Computed values

Within PBEsol+U, a freestanding sheet of UO₂F₂ is found to have an ionisation energy of 9.29 eV.